First-principles data

Q: What does r2SCAN on r2SCAN+rVV10 geometries give for a surface Ge atom (bonded to O and 2 Ge, and to F of the adsorbate; 1.5 Å below the adsorbate-free surface's top heavy atom) beside reacted NF3 (split into F2N (on Ge) and F (on Ge)) on (OH + H)/Ge(100)-(2×1) (one pair per dimer, all OH on one side of the row) (coverage 0.78 per nm²) (remark: other products may be lower)?
A: The Bader charge of Ge (ground state) is 1.25 e and the Bader charge of Ge (with the core hole, counting its charge) is 1.20 e.

Q: What does r2SCAN ΔSCF on r2SCAN+rVV10 geometries give for an F atom (in C4F5; bonded to C; F-C 1.35 Å) of reacted hexafluorobutadiene (split into C4F5 (on Si) and F (on Si)) on fluorine-passivated Si(100)-2×1 surface with a single F on every dimer atom (coverage 0.85 per nm²) (remark: its lab check passed, but had no case like this; other products may be lower)?
A: The core-level F 1s binding energy (from the vacuum level of the adsorbate-free surface, calibrated to one measured line) is 692.84 eV.